Ni4Al3Si in R3 | r²SCAN | colour CIELAB (L*) 76 | colour CIELAB (a*) -4 | colour CIELAB (b*) -2 | colour CIELAB (C*) 5